crystal  symmetry  functional  gold electric field gradient (Vzz) [×10²¹ V/m²]  η of the EFG at Au  abs(CQ) for Au [MHz]  highest Au NQR frequency [MHz]
AuGe4Ni2  R-3m  r2SCAN  -24.7  0.00  327  163